* CdMgZn2Se4 (P-42m), +0.8% biaxial strain in the (110) plane: PBE+D3(BJ) hole mass (harmonic mean over directions) 0.267 m_e
* tetragonal KBaI$_{3}$ (P4/mbm): HSE06@PBE calculated band gap 4.17 eV
* monoclinic PdPtCo$_{2}$O$_{4}$ (C2/m): DFT (PBE) volume 10.5 Å³ per atom
* rhombohedral ordered Zr$_{0.2}$Ti$_{0.8}$N (R-3m), uniaxial [0001] strain of +2%: DFT (PBEsol) volume 9.9 Å³ per atom